[Boltzmann equation in r²SCAN+U] VO (P63/mmc), temperature: 300: mean width of the phonons, as a share of their frequency, at 300 K by the Boltzmann equation in r2SCAN+U = 0.70 %, share of the lattice thermal conductivity that is tunnelling between modes at 300 K by the Boltzmann equation in r2SCAN+U = 0.00 %
[Boltzmann equation in r²SCAN+U] ilmenite-type MnNiO3, temperature: 300: mean width of the phonons, as a share of their frequency, at 300 K by the Boltzmann equation in r2SCAN+U = 0.79 %, share of the lattice thermal conductivity that is tunnelling between modes at 300 K by the Boltzmann equation in r2SCAN+U = 0.97 %
[Boltzmann equation in r²SCAN+U] BeMnO2 (beryllium manganese oxide) (I-42d), temperature: 300: mean width of the phonons, as a share of their frequency, at 300 K by the Boltzmann equation in r2SCAN+U = 0.87 %, share of the lattice thermal conductivity that is tunnelling between modes at 300 K by the Boltzmann equation in r2SCAN+U = 1.43 %
[Boltzmann equation in r²SCAN+U] NiRuB2O6 (R-3), temperature: 300: mean width of the phonons, as a share of their frequency, at 300 K by the Boltzmann equation in r2SCAN+U = 0.94 %, share of the lattice thermal conductivity that is tunnelling between modes at 300 K by the Boltzmann equation in r2SCAN+U = 1.55 %